DFT results

Formula, Space group, System, Functional, Remark, Result
Mg7HgGa16Te16Se16, C2, -, HSEsol, -, net magnetic moment μ 0.00 μB per atom
Al₇Pd₄Y₃, "C2/m, monoclinic", (112) face, r²SCAN+rVV10, -, surface energy σ 1.50 J/m2
Co₂FeSn₃, "Pmma, orthorhombic", (010) face, r2SCAN, -, adsorption energy of intact H₂O (r²SCAN) -0.31 eV
GaMg₂N₄P, "Pc, monoclinic", -, HSE06, -, computed bandgap 4.83 eV
AgTh₂, "I4/mcm, tetragonal", (110) face, r²SCAN+rVV10, -, surface energy σ 1.53 J/m2
Ag₃₂Se₃₂Sn₇Tc, "Cm, monoclinic", -, r²SCAN+rVV10, -, crystal density 6.62 g cm⁻³; energy relative to competing phases 54 meV per atom; atomization energy per atom 3.22 eV atom⁻¹; density of states at the Fermi level 0.00 per eV per atom
N₅ScTi₄, "Immm, orthorhombic", (010) face, RPBE, -, DFT-RPBE CO adsorption energy -0.33 eV
C₄Ca₄NNi₃, "C2/m, monoclinic", -, r2SCAN, the magnetic order is undecided, net magnetic moment μ 0.00 μB per atom
BiS₆Y₃, "P2₁/m, monoclinic", -, HSE06, -, computed minimum direct band gap 2.05 eV; computed band gap with SOC 1.77 eV
Co₂Ga₂Ge, "P3̄m1, trigonal", "(011̄1) face, no spin", r2SCAN, -, work function 4.62 eV
double perovskite Ca2FeOsO6, P21/c, -, r2SCAN, -, net magnetic moment μ 0.20 μB per atom
Pd₁₃Rh₂, "P3̄m1, trigonal", (0001) face, the study of adsorption in HSE06+D4 (starting from r²SCAN's structures), on one of two sides that nearly tie, HSE06-D4 adsorption energy of CO -2.297 eV
CeCu₂Mg, "P6₃/mmc, hexagonal", -, r2SCAN, -, enthalpy of formation -0.11 eV atom⁻¹
CdMg₂O₃, "P3̄m1, trigonal", -, evGW0 from r²SCAN, -, E_g^dir (evGW₀) 4.72 eV
ZrW2, Fd-3m, -, PBEsol, -, elastic shear modulus 89 GPa; E 237 GPa
Cd2Ge2As3P, C2, Ta on Ge's site, the study of a defect in HSE06 (with r²SCAN+rVV10's lattice and size correction), -, "deepest defect energy level above the VBM or below the CBM, whichever is closer (DFT-HSE06) 0.37 eV; E_C − E_D for Ta (HSE06) 0.37 eV"